First-principles data

Rb<sub>2</sub>ICl (Amm2) was studied in PBEsol+D3(BJ) (remark: doubtful: it includes the strain energy of another functional's geometry), where its energy of mixing from RbI and RbCl in the P63/mmc structure equals 21.20 meV/atom. Within r2SCAN+rVV10, Rb<sub>6</sub>ICl<sub>5</sub> (P-62m) is found to have an energy of mixing from RbI and RbCl in the P63/mmc structure of 14.52 meV/atom.